Be4GeSiSe4 in R3m, temperature: 300; r2SCAN meta-GGA; κL,c(300 K) from DFT (r2SCAN) + phonon BTE: 39.78 W/(m K); lattice thermal conductivity enhancement on isotopic purification at 300 K (r2SCAN): 39.5 %